r2SCAN+U gives CrSnTaO₆ (space group P3̄1c) a ΔH_f of -2.4 eV/atom.
r2SCAN meta-GGA predicts that Sr3Ag4Sn2 (space group C2/m) has a ΔH_f of -0.4 eV/atom.
r2SCAN meta-GGA gives Ta₂W₅Mo (space group Pbam) a ΔH_f of -0.1 eV/atom.
r2SCAN meta-GGA gives Ba3Pb2TeO9 (space group P-1) a ΔH_f of -2.0 eV/atom.